CsNaSb$_{2}$Se$_{4}$ (P2/c, no. 13) / r2SCAN+rVV10 / volume: 32.7 Å^3/atom
BaSr$_{3}$Pd (Pm$\bar{3}$m, no. 221) / r2SCAN / largest local moment: 0.09 μ_B / magnetization: 0.02 T / abs((N_↑ − N_↓)/(N_↑ + N_↓)) at E$_{F}$: 34 %
YNiGa4 (Cmcm) / r2SCAN / net spin moment: 0.00 Bohr magnetons per atom
CaICl (P213) / r2SCAN / volume: 31.9 Å^3/atom